Computed values

According to PBEsol ΔSCF on r²SCAN+rVV10 geometries, a surface Mo atom (bonded to O and 10 Mo, and to O of the adsorbate; 1.1 Å below the adsorbate-free surface's top heavy atom) beside reacted CF3COOH (split into C2F3O2 (on Mo) and H (on Mo)) on Mo(110)-(2×1)-O (θ = 1/2, 3-fold hollow sites) (0.89 nm⁻² coverage) (remark: its lab check passed, but had no case like this; other products may be lower) has a Mo 3d5/2 core-level binding energy (CLBE, Fermi-level reference, aligned to one measured peak) of 228.19 eV and a binding energy offset of the molybdenum 3d5/2 photoemission peak from the substrate's own peak of 0.30 eV.